Calculated properties

ZrSi5C6 (space group P3m1) by RPBE → hole effective mass (harmonic mean over directions) 0.852 m₀
SrBaHf2O6 (space group Fm-3m) by DFT (PBEsol) (remark: doubtful) → hole effective mass (harmonic mean over directions) 1.205 m₀
cubic perovskite YAlO3 (space group Pm-3m) by DFT (PBEsol) → hole effective mass (harmonic mean over directions) 0.727 m₀
cadmium zinc telluride CdZn₂Te₃ (space group C222₁), +2.25% biaxial strain in the (100) plane by revPBE+D3 → hole effective mass (harmonic mean over directions) 0.196 m₀, E(ε) − E(0) 4.012 meV atom⁻¹, mean biaxial stress (tension positive) 0.880 GPa
cesium bismuth fluoride CsBiF₄ (space group R3̄m), at 1.5 GPa by DFT (PBEsol) → hole effective mass (harmonic mean over directions) 1.763 m₀
gallium niobate (space group Cmmm) by DFT (PBE) → hole effective mass (harmonic mean over directions) 1.760 m₀
lithium zinc titanium hydride Li₂ZnTiH₈ (space group P1̄), at 5 GPa by DFT (PBEsol) (remark: doubtful: the gap is so narrow that the bands may be inverted) → hole effective mass (harmonic mean over directions) 0.865 m₀
CsPbI2Br perovskite (space group P4/mmm) by DFT (PBEsol) → hole effective mass (harmonic mean over directions) 0.121 m₀
scandium indium nitride ScInN₂ (space group R3̄m), +3% uniaxial strain along [0001], other dimensions held by DFT (PBEsol) → hole effective mass (harmonic mean over directions) 0.423 m₀, E(ε) − E(0) 11.74 meV atom⁻¹, uniaxial tensile stress (negative in compression) 10.29 GPa
barium strontium magnesium antimonide BaSrMg₄Sb₄ (space group P3̄m1) by revPBE → hole effective mass (harmonic mean over directions) 0.234 m₀
Lu2Si2O7 (space group P21/m) by r2SCAN meta-GGA (remark: doubtful) → hole effective mass (harmonic mean over directions) 2.109 m₀
β-tetrabromosilane, +1.5% biaxial strain in the (100) plane, other dimensions held by r2SCAN+D3(BJ) → hole effective mass (harmonic mean over directions) 2.304 m₀, E(ε) − E(0) 0.533 meV atom⁻¹, mean biaxial stress (tension positive) 0.227 GPa
rhombohedral ScCuO₂, +2.25% shear strain between [11-20] and [1-100] by PBE+U (remark: doubtful) → hole effective mass (harmonic mean over directions) 1.051 m₀
GeSiO₄ (space group I4̄), on the lattice of SnSiO4 by DFT (PBEsol) (remark: doubtful) → hole effective mass (harmonic mean over directions) 3.954 m₀
ZrSnGe₄Si₂O₁₆ (space group Cm), -2.4% uniaxial strain along [001], other dimensions held by DFT (PBEsol) → hole effective mass (harmonic mean over directions) 1.428 m₀, E(ε) − E(0) 8.489 meV atom⁻¹, uniaxial tensile stress (negative in compression) -11.23 GPa
PbBiFeTiO₆ (space group Imm2), +2% biaxial strain in the (001) plane by r2SCAN meta-GGA (remark: doubtful) → hole effective mass (harmonic mean over directions) 0.566 m₀
NiN₆H₁₂O₄ (space group C2/m), +2.4% uniaxial strain along [010] by rev-vdW-DF2 (remark: doubtful) → hole effective mass (harmonic mean over directions) 4.868 m₀
paraelectric lithium tantalate, +4.5% biaxial strain in the (0001) plane by r2SCAN meta-GGA → hole effective mass (harmonic mean over directions) 2.071 m₀, mean biaxial stress (tension positive) 11.13 GPa
strontium calcium titanium oxide SrCaTi₂O₆ (space group I4̄2m), +1.6% biaxial strain in the (001) plane by DFT (PBEsol) (remark: doubtful) → hole effective mass (harmonic mean over directions) 1.835 m₀
scandium trifluoride (space group Pm3̄m) by DFT (PBE) (remark: doubtful) → hole effective mass (harmonic mean over directions) 3.488 m₀
hafnium titanium sulfide HfTi₃S₈ (space group Cm) by PBE+U → hole effective mass (harmonic mean over directions) 0.927 m₀
SrCaPI (space group Pmm2) by PBE+D3(BJ) → hole effective mass (harmonic mean over directions) 0.958 m₀
hafnium titanium oxide HfTi₃O₈ (space group P4̄2m) by optB88-vdW → hole effective mass (harmonic mean over directions) 1.575 m₀
corundum-type chromium(III) oxide, +1% biaxial strain in the (10-10) plane by DFT (PBEsol) (remark: doubtful) → hole effective mass (harmonic mean over directions) 2.404 m₀
cubic BaTiO3 (space group Pm-3m), +4.5% uniaxial strain along [001] by DFT (PBEsol) (remark: doubtful) → hole effective mass (harmonic mean over directions) 1.162 m₀
barium aluminum zirconium oxide BaAl₂ZrO₆ (space group R32) by RPBE → hole effective mass (harmonic mean over directions) 1.087 m₀
gamma-HMnO₂ (space group P2₁/c), at 16 GPa by r2SCAN meta-GGA (remark: doubtful) → hole effective mass (harmonic mean over directions) 1.792 m₀
Si3GeO8 (space group R-3), +3% biaxial strain in the (0001) plane, other dimensions held by DFT (PBEsol) → hole effective mass (harmonic mean over directions) 1.246 m₀, E(ε) − E(0) 25.94 meV atom⁻¹, mean biaxial stress (tension positive) 17.10 GPa
TaNbP₂O₁₀ (space group Pm) by r2SCAN meta-GGA → hole effective mass (harmonic mean over directions) 2.697 m₀
barium zirconium titanium oxide Ba₃ZrTi₂O₉ (space group Pmm2), +2% uniaxial strain along [001] by DFT (PBEsol) (remark: doubtful) → hole effective mass (harmonic mean over directions) 1.337 m₀
hafnium tin oxide HfSn₃O₈ (space group I4̄2m), at 2.5 GPa by optB88-vdW → hole effective mass (harmonic mean over directions) 1.685 m₀
ZrPCl (space group P3m1) by r2SCAN+rVV10 → hole effective mass (harmonic mean over directions) 1.257 m₀